DFT results

Compound	Symmetry	Theory	Result
SrRh2Ga2	Fddd	r2SCAN meta-GGA	field gradient's asymmetry (Rh) 0.17
Mg2Ir5GaSi2	P4/mbm	r2SCAN meta-GGA	field gradient's asymmetry (Si) 0.63
Fe2CoPt9	P4/mmm	r2SCAN meta-GGA	field gradient's asymmetry (Co) 0.33
RbUOsO6	Imma	r2SCAN meta-GGA	field gradient's asymmetry (Rb) 0.24; field gradient Vzz (Os) -18.9 ×10²¹ V/m²; field gradient's asymmetry (Os) 0.12
ZrRhPdAu	Pmmm	r2SCAN meta-GGA	field gradient's asymmetry (Zr) 0.15
Ag5Au6Ge	Immm	r2SCAN meta-GGA	field gradient's asymmetry (Ge) 0.08
Ca3Ni6PtC2	R-3m	r2SCAN meta-GGA	field gradient's asymmetry (Ni) 0.00; field gradient Vzz (Pt) -33.2 ×10²¹ V/m²; field gradient's asymmetry (Pt) 0.00
RhPt5B3	C2/m	r2SCAN meta-GGA	field gradient's asymmetry (Rh) 0.88